Simulation summary

formula & symmetry & case & theory & remark & result & observed \\
\hline
Y3PdZn3Si2 & P31m & neutral Zn vacancy, 27-atom cell, from the pure elements & MS-PBEl & doubtful: it includes the strain energy of another functional's geometry & formation energy 1.66 eV & - \\
(010) As1 Sc3 Te1 surface & P2$_1$/m & 7.9-Å-thick slab & PBEsol & - & specific surface energy 1.27 J m⁻² & - \\
Ge1 Sn1 V1 & P3$_2$12 & - & r2SCAN+rVV10 & - & D(E) averaged from about 0.4 eV below to about 0.4 eV above E$_F$ 0.453 states/eV per atom; electron spin polarization in an energy window around E$_F$ 5.18 %; largest atomic spin magnetic moment 1.098 μ_B; mixing enthalpy with respect to P6222 VGe$_2$ and P6222 VSn$_2$ 54.82 meV atom⁻¹ & - \\
stannite copper zinc germanium selenide & I$\bar{4}$2m & Al dopant on a Cu site, 1-in-10 replacement & r2SCAN+rVV10 & - & calculated largest eigenvalue gap in the neighborhood of the Fermi level 0.316 eV; calculated E$_{LUMO}$ − E$_{HOMO}$ 0.000 eV & undoped Cu2ZnGeSe4 (phase not stated): band gap = 1.6 eV (direct) \\
F6 Fr1 Ru1 & R$\bar{3}$m & - & r2SCAN+D3(BJ) & - & calculated electronic band gap 2.13 eV & - \\
Au1 La2 Li1 O2 Se2 & P$\bar{4}$m2 & - & r2SCAN & - & volume 19.3 Å³/atom & - \\
Al1 Ga2 N4 Y1 & Pmm2 & - & PBEsol & - & E$_{form}$ -0.93 eV atom⁻¹ & - \\
(11$\bar{2}$0) Cd2 Mg1 S1 Se2 surface & P3m1 & 3.9-Å-thick slab & HSE06 & doubtful: it includes the strain energy of another functional's geometry & specific surface energy 0.26 J m⁻² & - \\